- V2Zn5Fe [C222], on the lattice of V2AlZn5: v2-sregTM DOS near E_F (about ±0.2 eV) 0.848 states/eV per atom, spin polarization P close to the Fermi level -4.57 %, maximum atom-resolved spin moment 2.556 Bohr magnetons
- Ir2Si [P-62m], on the lattice of Pt2Si: MS2 DOS near E_F (about ±0.2 eV) 1.128 states/eV per atom